formula & symmetry & system & functional & remark & result \\
\hline
monoclinic ordered IrPTe0.5S0.5 & P21 & - & DFT-PBEsol & - & hole mass (harmonic mean over directions) 0.464 m_e; shear modulus (Hill average) 112.2 GPa; Young's modulus (Hill average) 280.6 GPa; highest zone-centre vibration of the computed cell 431.3 cm⁻¹; energy of mixing from IrPTe and IrPS in the P213 structure 91.47 meV/atom; Poisson's ratio (Hill average) 0.250 \\
orthorhombic SrSn4Se2S3 & Imm2 & - & DFT (r2SCAN) & doubtful & hole mass (harmonic mean over directions) 0.113 m_e \\
Cs2Rb4OTe2 & C2/m & - & DFT-PBEsol & doubtful & hole mass (harmonic mean over directions) 3.583 m_e \\
half-Heusler HfRhAs & F-43m & - & DFT-PBEsol & - & hole mass (harmonic mean over directions) 0.251 m_e; shear modulus (Hill average) 60.34 GPa; Young's modulus (Hill average) 161.5 GPa; elastic constant C11 227.0 GPa; elastic constant C12 136.8 GPa \\
monoclinic RbLiCd3O4 & Cm & - & DFT-PBEsol & - & hole mass (harmonic mean over directions) 0.734 m_e; shear modulus (Hill average) 26.31 GPa; Young's modulus (Hill average) 70.55 GPa; Poisson's ratio (Hill average) 0.341; longitudinal speed of sound in a polycrystal 4.275 km/s \\
rhombohedral Mg4SnS4Te & R3m & - & revTPSS & - & hole mass (harmonic mean over directions) 0.407 m_e \\
SrSb2Sc2O7 & R32 & - & DFT (r2SCAN) & - & hole mass (harmonic mean over directions) 1.579 m_e \\
RbKTl2Br3Cl & Pm & - & DFT (LDA) & doubtful & hole mass (harmonic mean over directions) 0.929 m_e \\
trigonal RbLiGeF6 & P312 & - & r²SCAN+D3(BJ) & doubtful & hole mass (harmonic mean over directions) 8.231 m_e \\
YLuPBiO8 & I-4m2 & - & DFT (r2SCAN) & doubtful & hole mass (harmonic mean over directions) 6.159 m_e \\
monoclinic ordered Na0.4K0.6Br & C2/m & - & rev-vdW-DF2 & - & hole mass (harmonic mean over directions) 1.236 m_e \\
triclinic ordered In0.5Ga0.5Se & P-1 & - & DFT (r2SCAN) & - & hole mass (harmonic mean over directions) 0.362 m_e; shear modulus (Hill average) 11.08 GPa; Young's modulus (Hill average) 27.47 GPa; highest zone-centre vibration of the computed cell 281.4 cm⁻¹; Poisson's ratio (Hill average) 0.240; longitudinal speed of sound in a polycrystal 2.517 km/s \\
rhombohedral Ag2TeI6 & R-3 & - & TM & - & hole mass (harmonic mean over directions) 0.801 m_e \\
tetragonal Pb2ZnSeTe2 & I-4m2 & - & DFT (LDA) & doubtful: the gap is so narrow that the bands may be inverted & hole mass (harmonic mean over directions) 0.433 m_e \\
triclinic ordered Ba0.5Sr0.5Al2O4 & P1 & - & DFT (r2SCAN) & doubtful & hole mass (harmonic mean over directions) 7.020 m_e \\
monoclinic ordered BeGeP1.5Sb0.5 & C2 & - & mBEEF & - & hole mass (harmonic mean over directions) 0.234 m_e \\
LaBiAl2O6 & I4mm & - & OFR2 & doubtful & hole mass (harmonic mean over directions) 1.126 m_e \\
MgZn3Ge2O8 & Cm & - & DFT-PBEsol & - & hole mass (harmonic mean over directions) 1.357 m_e; highest zone-centre vibration of the computed cell 682.5 cm⁻¹ \\
cubic HfPdGe & F-43m & - & v2-sregTM & - & hole mass (harmonic mean over directions) 0.440 m_e \\
YFI2 & P63/mmc & - & vdW-DF3-opt1 & - & hole mass (harmonic mean over directions) 0.624 m_e; shear modulus (Hill average) 15.31 GPa; Young's modulus (Hill average) 39.15 GPa; elastic constant C11 87.74 GPa; elastic constant C12 35.93 GPa \\
calcite-type MgCO3 & - & +0.75% biaxial strain in the (0001) plane & WC & - & hole mass (harmonic mean over directions) 2.984 m_e; energy relative to the unstrained cell 0.883 meV/atom; mean in-plane stress, positive in tension 2.042 GPa \\
Al4SeS3Cl4 & P3m1 & - & rSCAN & doubtful & hole mass (harmonic mean over directions) 1.435 m_e \\
orthorhombic ordered Cs0.5Rb0.5Na2CuS2 & Cmmm & - & r²SCAN+D4 & - & hole mass (harmonic mean over directions) 1.705 m_e \\
orthorhombic ordered Zn0.25Cd0.75Se0.25Te0.75 & Pmm2 & - & DFT-PBEsol & - & hole mass (harmonic mean over directions) 0.142 m_e; shear modulus (Hill average) 16.01 GPa; Young's modulus (Hill average) 43.02 GPa; Poisson's ratio (Hill average) 0.343; longitudinal speed of sound in a polycrystal 3.401 km/s \\
rhombohedral Rb3LuCl6 & R-3 & - & DFT (LDA) & - & hole mass (harmonic mean over directions) 1.358 m_e \\
monoclinic Pb2SnZnS4 & Pm & - & TASK & - & hole mass (harmonic mean over directions) 0.720 m_e \\
rhombohedral Ge4MgSSe4 & R3m & - & DFT-PBEsol & doubtful & hole mass (harmonic mean over directions) 0.685 m_e \\
orthorhombic ordered Cd0.25Zn0.75Se0.25Te0.75 & Amm2 & - & DFT-PBEsol & doubtful: the gap is so narrow that the bands may be inverted & hole mass (harmonic mean over directions) 0.133 m_e \\
NaBGeO4 & I-4 & - & DFT-PBEsol & doubtful & hole mass (harmonic mean over directions) 2.542 m_e \\
Rb2TeO4 & I4/mmm & - & DFT-PBEsol & - & hole mass (harmonic mean over directions) 2.343 m_e; shear modulus (Hill average) 35.52 GPa; Young's modulus (Hill average) 88.79 GPa; elastic constant C11 180.2 GPa; elastic constant C12 26.63 GPa; elastic constant C13 21.94 GPa \\
trigonal MgAs2O6 & P-31m & - & DFT (r2SCAN) & doubtful: two programs disagree under PBEsol & hole mass (harmonic mean over directions) 3.060 m_e \\
tetragonal Al2SSe2 & I41md & - & DFT-PBEsol & - & hole mass (harmonic mean over directions) 0.483 m_e; shear modulus (Hill average) 12.61 GPa; Young's modulus (Hill average) 32.85 GPa; elastic constant C11 74.12 GPa; elastic constant C12 13.01 GPa; elastic constant C13 9.42 GPa \\